Calculated properties

When the etch step Cl(g) → Cl (on the site's own Si), with the surface's Si-Si parted (the first reaction of Cl• near the Si-Si chain bond of (*Si)(*SiH)2SiCl) on Si(110) with one H on each top Si atom (1.25 nm² slab cell) is calculated with HSE06-D3(BJ)//r2SCAN+rVV10 with a ωB97M-V cluster correction (remark: not checked against measurements; without the halogen atom's spin-orbit coupling), the ΔE from the separated reactants to the product is -1.67 eV. We ran r2SCAN on a Zn atom (bonded to 4 O; 3.10 Å from the defect) at an O vacancy (charge +2; the missing O was bonded to 1 In and 2 Ga; nearest metals Ga at 1.7 Å, Ga at 2.2 Å, In at 2.3 Å, Zn at 3.1 Å and In at 3.3 Å) in amorphous oxide with a metal composition of In:Ga:Zn = 2:1:1 (remark: not checked against measurements; a learned potential made the glass; includes a lasting rearrangement of the glass; without the cell's charged background, about 0.2 eV higher per unit of positive charge; with the core hole its sign may differ) and found that its initial-state Zn 1s binding energy relative to the average for zinc in the defect-free film is 0.37 eV and its initial-state contribution to the Zn 1s binding energy shift, referenced to the same atom with no defect present is 0.05 eV. We ran r2SCAN+rVV10 on a freestanding (010)-oriented Hf$_{0.5}$Zr$_{0.5}$O$_{2}$ thin film 2 cation layers thick, cut from the ferroelectric orthorhombic Pca2_1 phase (bare faces, alternately stacked Hf and Zr planes, polar direction parallel to c) (remark: the same calculation in HSE06 missed its lab check; it may have no barrier to the lower form; only metastable; the k-mesh can miss a band edge) and found that its ionization energy from the bulk VBM averaged over both surfaces is 7.25 eV. We ran r2SCAN+rVV10//rev-vdW-DF2 on Ni(CH3N(CH3)CH2CHN(CH3)CH3)Cl2 adsorbed on Ni/Si-terminated NiSi(010) (axes b < a < c) (remark: the same calculation in rev-vdW-DF2 missed its lab check; some starts fell apart, so it may be short-lived) and found that its formation energy relative to Ni(s), CH$_{4}$(g), NH$_{3}$(g), HCl(g) and H$_{2}$(g) is 2.65 eV. When gaseous Rh(iPr-amd)(C2H4) (name: (N,N'-diisopropylacetamidinato)(ethylene)rhodium) is calculated with binary-encounter-Bethe (BEB) theory on G0W0 levels//ωB97X-D3(BJ) (remark: not checked against measurements), the peak total electron-impact ionisation cross-section is 42.5 Å² and the electron energy at the peak of the ionisation cross section is 72 eV. We ran RPBE//rev-vdW-DF2 on the reaction Al(C2H5)Cl* → Al(C2H5)* + Cl* on Al-terminated Ni2Al3(10-11) (remark: this method puts whole depositions too far uphill) and found that its reaction energy relative to isolated adsorbed species, without coadsorbate interactions is -0.55 eV. We ran RPBE on r2SCAN geometries on an Nb atom occupying an Mo site in amorphous MoN (average over sites) (remark: not checked against measurements; a learned potential made the glass; sites were chosen for an easy hop of the host's atom) and found that its energy barrier for hopping into an adjacent Mo vacancy is 0.90 eV. We ran r2SCAN+rVV10 on Pca2₁ Hf$_{0.5}$Zr$_{0.5}$O$_{2}$ with Sr on 3.12% and Ta on 6.25% of the cation sites (σ = 0, Zr$_{15}$Hf$_{14}$Ta$_{2}$SrO$_{64}$ SQS (one configuration), monodomain, direction 1 = longest axis, direction 3 = +P defined from the fluorite structure) (remark: not checked against measurements) and found that its 33 component of the piezoelectric strain tensor d is -2.4 pm/V, its 31 component of the piezoelectric strain tensor d is -3.0 pm/V, its 32 component of the piezoelectric strain tensor d is -2.3 pm/V, its 15 component of the piezoelectric strain tensor d is -2.4 pm/V, its 24 component of the piezoelectric strain tensor d is 8.4 pm/V and its substrate-clamped piezoelectric response d33,f along c is -4.08 pm/V. We ran r2SCAN+rVV10 on a shorted FeCAP made of (111)-oriented Pca21 Hf$_{0.5}$Zr$_{0.5}$O$_{2}$ and Ru(0001) electrodes (6 cation planes thick, ordered alloy, hcp Ru strained to fit the film, abrupt single-domain model, polarization counted from cubic fluorite, with Ge in place of all the outermost cations at its top interface, polarized away from the top interface, planes counted from the interface that the polarization points away from) (remark: not checked against measurements) and found that its out-of-plane component of the cation–anion relative polar displacement for cation layer 1 is 0.07 Å, its out-of-plane component of the cation–anion relative polar displacement for cation layer 2 is 0.12 Å, its out-of-plane component of the cation–anion relative polar displacement for cation layer 3 is 0.15 Å, its out-of-plane component of the cation–anion relative polar displacement for cation layer 4 is 0.15 Å, its out-of-plane component of the cation–anion relative polar displacement for cation layer 5 is 0.15 Å and its out-of-plane component of the cation–anion relative polar displacement for cation layer 6 is 0.19 Å. When an O atom (bonded to 1 In and 3 Zn; 3.16 Å from the defect) at an O vacancy with one H 3.9 Å away (charge -1; as H on metal; the missing O was bonded to 1 In and 3 Zn; the metals nearest to the vacant site are Zn at 1.5 Å, Zn at 1.7 Å, Zn at 1.8 Å, Zn at 2.6 Å and Zn at 2.9 Å) in amorphous oxide of In and Zn in the atomic ratio 1:3 is calculated with HSE06 on r2SCAN geometries (remark: such values missed their lab check; a learned potential made the glass; metals trap two of the electrons, and in HSE06 such forms are almost never as stable as charge +1), the ¹⁷O quadrupole coupling constant (C_Q) is -0.93 MHz. When an iridium-on-beryllium substitution in wurtzite beryllia (under the most favourable growth conditions for the dopant, Δμ_Ir = 0 eV and Δμ_Be = -4.52 eV relative to the elemental phases) is calculated with r2SCAN with HSE06 band edges (remark: not converged with the cell's size; an unsure finite-size correction; not checked against measurements), the ΔE$_{f}$(q = +3) with the Fermi energy at the VBM is -0.67 eV, the ΔE$_{f}$(q = +2) with the Fermi energy at the VBM is 0.39 eV, the ΔE$_{f}$(q = -3) with the Fermi energy at the VBM is 26.53 eV and the ΔE$_{f}$(q = -4) with the Fermi energy at the VBM is 35.53 eV. We ran HSE06 on a complex of a lithium-on-gallium substitution and a manganese-on-gallium substitution in wurtzite gallium(III) nitride (P6$_{3}$mc, no. 186) (charge 0, spin 1, about Cs symmetry, nucleus: Mn with 4 N at 1.71 to 1.84 Å, part of the defect and with the most spin) (remark: transition-metal guests' couplings missed their lab check; the orbital term is left out, and may be large) and found that its ⁵⁵Mn principal hyperfine coupling constant of smallest magnitude is -27.8 MHz, its intermediate-magnitude principal value of the ⁵⁵Mn hyperfine tensor is -75.1 MHz, its largest-magnitude principal value of the ⁵⁵Mn hyperfine tensor is -129 MHz and its contact hyperfine coupling of manganese-55 arising from core spin polarization is -269 MHz. We ran rev-vdW-DF2 on AlH(CH3)2 adsorbed on Al-terminated θ-CuAl2(001) precovered with 6.8 I per nm² (1.46 nm² cell) (remark: the surface itself rearranges; an adsorbed state may be short-lived) and found that its total net Bader charge summed over the adsorbate atoms is -0.08 e, its adsorption-induced work function change is -0.02 eV and its top harmonic vibrational frequency of the adsorbed species is 3026 cm-1. We ran r2SCAN with semicore states on an O atom (bonded to 1 In and 3 Zn at 1.94 to 2.16 Å) in amorphous In-Ga-Zn oxide (In:Ga:Zn = 4:1:1) (defect-free, quenched sample 6) (remark: such values missed their lab check; a learned potential made the glass) and found that its ¹⁷O quadrupole coupling constant (C_Q) is 2.49 MHz. When the reaction CH3OH* → CH3* + OH* on Mo(321) precovered with 6.3 I per nm² (1.11 nm² cell) is calculated with RPBE//rev-vdW-DF2 (remark: a structure isn't fully relaxed; the program warned about an electronic state), the forward activation barrier from the adsorbed reactant is 1.50 eV, the reverse barrier referenced to the products adsorbed separately is 2.57 eV, the apparent activation energy relative to the gas-phase reactant is 1.50 eV and the change in transition-state energy from the clean surface, with both energies relative to the gas is 1.21 eV. We ran LC-ωPBE-D3(BJ)/SMD//B3LYP-D4 with no outer waters on the aqueous conversion of [GeF(H2O)2]⁺ (trigonal pyramidal, singlet) to [GeF(H2O)3]⁺ (seesaw, singlet) (liquid water as the balancing species) (remark: not checked against measurements) and found that its standard Gibbs energy change at 25 °C is 8.6 kJ/mol. When the surface reaction IrF$_{6}$* → IrF$_{5}$* + F* over IrSi(011), Si-terminated, axes b < a < c, with a preadsorbed Ir density of 19.1 per nm² (slab cell with a surface area of 1.57 nm²) is calculated with r2SCAN+rVV10//rev-vdW-DF2 (remark: the same calculation in rev-vdW-DF2 missed its lab check on clean surfaces' barriers; the surface itself rearranges), the forward activation barrier from the adsorbed reactant is 0.30 eV and the apparent activation energy relative to the gas-phase reactant is -2.70 eV. We ran PBEsol on HSE06 geometries on a complex of a boron-on-carbon substitution and a vanadium-on-silicon substitution in 4H-silicon carbide (4H polytype, charge -1, spin 1/2, on the quasi-cubic site of C and the quasi-cubic site of Si, about Cs symmetry, nucleus: B with 3 Si at 1.92 to 1.93 Å and 1 V at 2.00 Å, part of the defect, 2.0 Å from the atom with the most spin) (remark: a mean over unlike nuclei or directions; sensitive to the k-mesh) and found that its isotropic ¹¹B hyperfine coupling constant is -15.1 MHz, its A$_{dip}$(¹¹B) (A∥ = A$_{iso}$ + 2A_dip) is 1.84 MHz, its e²qQ/h for ¹¹B is 0.18 MHz and its Voronoi atomic spin population ρ is -0.017 electrons. When the protonolysis reaction ReCl$_{5}$(g) + HI(g) → ReCl$_{4}$I(g) + HCl(g) is calculated with ωB97X-D3(BJ) (ωB97X-V for some structures), the transition-state entropy relative to the separated reactants at 298 K and 1 bar for the triplet pathway is -139.8 J/(mol K) and the zero-point correction to the triplet barrier height measured from the separated reactants is -3.0 kJ/mol. When gaseous AsO2 (name: arsenic dioxide) is calculated with binary-encounter-Bethe (BEB) theory on G0W0 levels//ωB97X-D3(BJ) (remark: not checked against measurements), the total ionisation cross section σ$_{ion}$ for 100 eV electrons is 6.29 Å², the total ionisation cross section σ$_{ion}$ for 200 eV electrons is 5.25 Å², the total ionisation cross section σ$_{ion}$ for 500 eV electrons is 3.20 Å² and the total ionisation cross section σ$_{ion}$ for 1000 eV electrons is 1.97 Å². When an antimony-on-gallium substitution in cubic gallium(III) phosphide (overall spin moment 0 μB when the defect charge is 0, 1 μB when it is -1) is calculated with r2SCAN (remark: one charge would lose its carrier to a band; such energies were too low in their lab check), the vertical defect-to-conduction-band transition energy, initial charge -1 is 0.28 eV and the classical (Franck-Condon) emission energy for radiative hole capture at charge -1 is 1.57 eV. We ran optB86b-vdW on r2SCAN geometries on interstitial niobium in zirconium disilicide (Cmcm, no. 63) (remark: not checked against measurements) and found that its dissolution energy of Nb, referenced to bulk Nb is 2.59 eV. We ran LDA on r2SCAN+rVV10 geometries on nitrogen substituted on the oxygen site at the 180° domain wall on (010) in ferroelectric Pca2_1 Hf$_{0.5}$Zr$_{0.5}$O$_{2}$ (with the tetragonal pattern kept and the polar layers in register, cations ordered in planes that alternate along c, at -1% biaxial strain across the polar axis, charge -1, defect at (0.25, 0.75, 0.25) of the non-polar parent's cell, 3-fold O site, one defect per 53 Å² of wall, wall moving with oxygen staying in its cation tetrahedron) (remark: not checked against measurements; the wall slides freely from some places; uncorrected for its images' field, which can attract the wall) and found that its overall migration barrier of the domain wall past the defect in the easier direction is 0.532 eV and its E$_{a}$ for domain-wall motion past the defect (overall, hard direction) is 0.561 eV. We ran B3LYP-D4/C-PCM on the second intermediate in the aqueous cleavage of the Hf-O bond of HfF3-OSi(OH)3 (a cluster model of a silicate of Hf) by HCl (3 further explicit waters, etchant at 1 mol/L, its parts already together, a path on which the metal first binds the new group; at this point: with the bond whole and a new group other than water on the metal) and found that its interatomic distance r(Hf-O) for the bond to the departing group is 2.280 Å, its Hf–Cl bond distance (new bond) is 2.527 Å and its entering group–reaction centre–leaving group bond angle is 86 °. When the reaction Al* + 3 F* + SiBr4(g) → Al vacancy + AlF2Br(g) + SiFBr3(g) at a top Al atom (originally bonded to 5 F) on (11$\bar{2}$0)-oriented α-AlF$_{3}$ (1.39 nm² slab cell) is calculated with r2SCAN+rVV10 (remark: this method missed its lab check on which materials etch), the net reaction energy per atom removed is 3.95 eV. When As substituting for Ga at the Ga-core 60° perfect dislocation in gallium(III) arsenide (F$\bar{4}$3m, no. 216) (Burgers vector 1/2⟨110⟩, line along ⟨110⟩, glide plane (111), core structure: glide set, with a 5/7 ring and a single period, one defect per 16.0 Å of line) is calculated with HSE06 on r2SCAN geometries (remark: the same calculation in r2SCAN missed its lab check in Si), the binding energy to the dislocation (positive = attractive) for a mid-gap Fermi level, charge state 0 at the core and +1 in the bulk is 2.39 eV and the E$_{b}$ to the dislocation (q = 0, E$_{b}$ > 0 attractive) is 2.56 eV. When a surface Hf atom (bonded to 6 O; 0.8 Å below the adsorbate-free surface's top heavy atom) beside intact adsorbed SiMe3(NHSiMe3) on bare monoclinic HfO2(001) (coverage 0.95 per nm²) is calculated with r2SCAN on r2SCAN+rVV10 geometries (remark: the surface is metastable, as it has a lower form; at best metastable, as a reacted form is lower; a bond of the surface opens), the Bader effective charge of hafnium in the ground state is 2.64 e and the Bader charge of Hf with the core hole (hole charge included) is 2.77 e. When Mg-substituted GaP (F-43m, Ga-site dopant fraction 6.25%, dopant concentration 1.5×10²¹ cm⁻³) (regularly spaced neutral dopants, constrained to the pristine r2SCAN cell, no SO coupling) is calculated with TASK on r2SCAN geometries (remark: the same calculation in HSE06 missed its lab check), the theoretical Δ(E$_{C}$ − E$_{V}$) of the pristine host with the same density p of jellium-compensated holes is 0.047 eV, the optical mass of the pristine host at the same hole density with compensating jellium is 0.465 m₀ and the unscreened plasma frequency ħω_p (undoped host, same hole density, compensating jellium) is 2.14 eV. We ran rev-vdW-DF2 on AlH(CH$_{3}$) on Al/Ni-terminated NiAl(110) with 3.2 preadsorbed CH$_{2}$CHCH$_{2}$ per nm² (slab cell with a surface area of 0.94 nm²) and found that its smallest bond length between Al of the adsorbate and Ni of the surface is 2.32 Å, its nearest-neighbour distance from adsorbate Al to surface Al is 2.79 Å, its smallest bond length between H of the adsorbate and Ni of the surface is 1.58 Å, its d(Al–C) in the adsorbate is 1.97 Å, its d(C–H) in the adsorbate is 1.10 Å and its d(Al–H) in the adsorbate is 1.82 Å. We ran HSE06 on r2SCAN+rVV10 geometries on orthorhombic antipolar ZrO$_{2}$ (space group No. 61, Pbca) containing zinc on 3.12% of its cation sites and charge-balancing oxygen vacancies on 1.56% of its O sites (on a (111) polar-phase template at -2% epitaxial strain, in its own energetically favored orientation, one Zr$_{31}$ZnO$_{63}$ quasirandom configuration) (remark: not checked against measurements) and found that its shift of the highest occupied level from its position in the polar Pca2_1 film, using anion alignment is -0.12 eV and its conduction-band offset relative to the polar Pca21 film (anion-aligned) is -0.02 eV. When a Ga atom (neighbours O at 1.82, 1.86, 1.86 and 1.90 Å; nearest metal Ga at 2.90 Å; 3.57 Å from the defect) at interstitial H (charge +1; as a hydroxyl; nearest metals In at 2.5 Å, Ga at 2.6 Å, In at 2.6 Å, Ga at 2.8 Å and In at 2.8 Å) in amorphous oxide of In and Ga in the atomic ratio 2:1 is calculated with r2SCAN (remark: such values missed their lab check; a learned potential made the glass), the NQCC C_Q for Ga-71 is 16.7 MHz and the quadrupolar asymmetry is 0.85. When the reaction Ti(N(CH3)2)3(Cp)* → Ti(CH3NCH2)(N(CH3)2)2(Cp)* + H* on Si/Ti-terminated C54-TiSi2(131) (axes a < b < c) is calculated with harmonic transition-state theory on r2SCAN+rVV10//rev-vdW-DF2 (remark: the same calculation in rev-vdW-DF2 missed its lab check on barriers; an adsorbate's ring lies on the surface, and has nearly left its metal; the barrier may be too low, as DFT didn't follow the whole path), the log₁₀ of the forward rate constant k$_{f}$ (s⁻¹) at 200 °C is 2.6, the log₁₀ of the forward rate constant k$_{f}$ (s⁻¹) at 300 °C is 4.3 and the log₁₀ of the forward rate constant k$_{f}$ (s⁻¹) at 400 °C is 5.5.